{"formula": "Ga_Si at the NiSi2(110)/Si(110) interface", "case": "0.8×10¹⁴/cm²", "xc": "r²SCAN", "remark": "the reference site may not be converged; an idealized interface; this method failed its lab check", "dopant segregation energy (interface minus Si bulk) [eV]": -0.99, "segregation energy from bulk NiSi2 [eV]": 0.05}
{"formula": "a-Hf0.7Ta0.3O2.15 on top of Ge", "xc": "r²SCAN", "remark": "a learned potential made the glass; this method failed its lab check", "density of the insulating layer [g/cm³]": 8.324, "gate dielectric optical permittivity ε_opt": 4.123}
{"formula": "P63/mmc Ti2AlC(0001) on C2/m In2Ge2O7(110)", "xc": "r2SCAN+rVV10", "closest atomic contact across the interface [Å]": 1.98, "potential step due to the interface dipole [eV]": 0.17}
{"formula": "YIn on GaN(10-10)", "xc": "r2SCAN with HSE06 band edges", "remark": "this method failed its lab check", "barrier height Φ_Bn [eV]": 1.08, "barrier height Φ_Bp [eV]": 2.08}
{"formula": "Ti2O3 (01-12)/ferroelectric orthorhombic HfO2 (210)", "xc": "r2SCAN+rVV10", "closest atomic contact across the interface [Å]": 1.96, "potential step due to the interface dipole [eV]": -0.45}
{"formula": "a-Ga0.7Al0.3O0.91N0.39 on top of GaN", "xc": "r2SCAN with hybrid band edges", "remark": "a learned potential made the glass; this method failed a lab check: barrier for electrons", "conduction band offset E_c(insulator) − E_c(semiconductor) [eV]": 0.719}
{"formula": "a-La2Si2O7 on top of SiGe", "xc": "r2SCAN with hybrid band edges", "remark": "a learned potential made the glass; this method failed its lab check", "conduction band offset E_c(insulator) − E_c(semiconductor) [eV]": 2.935, "valence band offset E_v(semiconductor) − E_v(insulator) [eV]": 2.938}
{"formula": "amorphous Zr0.8La0.2O1.9 on GaN", "xc": "dielectric-dependent PBE0", "remark": "a learned potential made the glass", "calculated E_g of the dielectric [eV]": 5.706}
{"formula": "NiSi on AlGaN2(000-1)", "xc": "r2SCAN with HSE06 band edges", "remark": "this method failed its lab check", "barrier height Φ_Bn [eV]": 1.19, "barrier height Φ_Bp [eV]": 2.99}
{"formula": "Hf5Ga3/AlGaN2 (000-1) metal-semiconductor junction", "xc": "r2SCAN with HSE06 band edges", "remark": "this method failed its lab check", "barrier height Φ_Bn [eV]": 1.81, "barrier height Φ_Bp [eV]": 2.38}
{"formula": "AuCu/Si (111) metal-semiconductor junction", "xc": "r2SCAN with HSE06 band edges", "remark": "this method failed its lab check", "barrier height Φ_Bn [eV]": 0.66, "barrier height Φ_Bp [eV]": 0.46}
{"formula": "AlAs1−xSbx (x = 0.8125)/AlxGa1−xSb (x = 0.375) heterojunction on a (001) In0.125Ga0.875Sb substrate", "xc": "HSE06+SOC", "conduction band offset E_c(second layer) − E_c(first layer) [eV]": -0.044, "valence band offset E_v(first layer) − E_v(second layer) [eV]": -0.340, "calculated band gap E_g of the first layer [eV]": 1.368, "calculated band gap E_g of the second layer [eV]": 0.983}
{"formula": "ZnTe (100)/CdSnAs2 (100) stack, fit 3", "xc": "r2SCAN+rVV10 with HSE06 band edges", "remark": "not checked against measurements", "valence band offset E_v(film) − E_v(substrate) [eV]": -0.51, "conduction band offset E_c(film) − E_c(substrate) [eV]": 1.33}
{"formula": "SrS2 (001)/CaTe (100)", "xc": "r2SCAN+rVV10", "work of separation W_sep [J m⁻²]": 0.58, "closest atomic contact across the interface [Å]": 2.89, "potential step due to the interface dipole [eV]": 0.46}
{"formula": "Bi (01-12)/monoclinic MoO2 (10-1)", "xc": "r2SCAN+rVV10", "work of separation W_sep [J m⁻²]": 0.54, "closest atomic contact across the interface [Å]": 2.68, "work function of the film minus that of the substrate [eV]": -0.75}
{"formula": "GaAs/In0.4375Ga0.5625As0.25P0.75 heterojunction on a (001) GaAs substrate", "xc": "HSE06+SOC", "conduction band offset E_c(second layer) − E_c(first layer) [eV]": 0.054, "valence band offset E_v(first layer) − E_v(second layer) [eV]": 0.290, "calculated band gap E_g of the first layer [eV]": 1.304, "calculated band gap E_g of the second layer [eV]": 1.648}
{"formula": "Fe (110)/YF3 (010) (β-YF3 type) interface", "xc": "r2SCAN+rVV10", "interlayer distance at the interface [Å]": 2.19}
{"formula": "Bi3Pd/a-Al2O3", "xc": "r²SCAN", "remark": "a learned potential made the glass; this method failed a lab check: effective work function on HfO₂", "EWF [eV]": 4.376}
{"formula": "Rh2Si/AlGaAs2 (001) metal-semiconductor junction", "xc": "r2SCAN with HSE06 band edges", "remark": "this method failed a lab check: a barrier's change between two contacts on one III–V crystal; this method failed a lab check: a barrier's change between two nitrides or other such compounds on Si or Ge", "barrier height Φ_Bn [eV]": 0.75, "barrier height Φ_Bp [eV]": 0.99}
{"formula": "CdAs2 (110)/CuBSe2 (110)", "xc": "r2SCAN+rVV10", "work of separation W_sep [J m⁻²]": 0.43, "closest atomic contact across the interface [Å]": 2.31, "potential step due to the interface dipole [eV]": -0.48}
{"formula": "Al (111)/MgAl2Se4 (0001)", "xc": "r2SCAN+rVV10", "closest atomic contact across the interface [Å]": 3.55, "potential step due to the interface dipole [eV]": 0.18}
{"formula": "NbSi2/AlSb (110) metal-semiconductor junction", "xc": "r²SCAN", "interfacial energy per unit area (γ_int) [J m⁻²]": 1.60}
{"formula": "Si-site Sb at the interface of TiSi2(311) (C54 structure) with silicon (111)", "case": "1.3×10¹⁴/cm²", "xc": "r²SCAN", "remark": "an idealized interface; this method failed its lab check", "change in electron barrier height upon doping [eV]": -0.12}
{"formula": "F-43m InSb(110) on P-31m CdAs2O6(10-11)", "xc": "r2SCAN+rVV10 with HSE06 band edges", "valence band offset E_v(film) − E_v(substrate) [eV]": 3.59, "conduction band offset E_c(film) − E_c(substrate) [eV]": -0.54}
{"formula": "Mo/c-BN (001) metal-semiconductor junction", "xc": "r2SCAN with HSE06 band edges", "remark": "this method failed its lab check", "barrier height Φ_Bn [eV]": 3.36, "barrier height Φ_Bp [eV]": 2.43}
{"formula": "MgRh/β-Ga2O3 (010) metal-semiconductor junction", "xc": "r2SCAN with HSE06 band edges", "remark": "this method failed its lab check", "barrier height Φ_Bn [eV]": 0.02, "barrier height Φ_Bp [eV]": 4.17}
{"formula": "GaS/MoxW1−xSe2 (x = 0.75) van der Waals heterostructure", "xc": "r2SCAN+rVV10 with HSE06 band edges", "remark": "this method failed a lab check: barrier for holes", "valence band offset E_v(bottom layer) − E_v(top layer) [eV]": 1.285}
{"formula": "Cl interstitial at the NiSi2(110)/Si(110) interface", "case": "1.59×10¹⁴/cm²", "xc": "HSE06", "remark": "another sort of site lies lower; an idealized interface; the same calculation in r2SCAN failed its lab check", "dopant segregation energy (interface minus Si bulk) [eV]": -0.89, "segregation energy from bulk NiSi2 [eV]": -3.32, "partition energy in NiSi2 relative to Si [eV]": 2.43, "change in electron barrier height upon doping [eV]": 0.14}
{"formula": "Sb2Te (0001)/CdCN2 (01-12)", "xc": "r2SCAN+rVV10", "remark": "this method failed a lab check: work of separation", "work of separation W_sep [J m⁻²]": 0.34}
{"formula": "WSi2N4 on GaSe", "xc": "r2SCAN+rVV10 with HSE06 band edges", "remark": "this method failed a lab check: barrier for holes", "valence band offset E_v(bottom layer) − E_v(top layer) [eV]": -0.625}
{"formula": "tetragonal HfO2 (100)/cubic GeTe (110) stack", "xc": "r2SCAN+rVV10 with HSE06 band edges", "valence band offset E_v(film) − E_v(substrate) [eV]": -3.82, "conduction band offset E_c(film) − E_c(substrate) [eV]": 2.20}
{"formula": "Cr (110)/B-terminated HfB2 (0001) (aluminium diboride type) interface", "xc": "r2SCAN+rVV10", "work of separation W_sep [J m⁻²]": 5.52, "work of adhesion (limited to the metal's work of cohesion) [J m⁻²]": 5.52, "angle of contact [°]": 40, "interlayer distance at the interface [Å]": 1.74}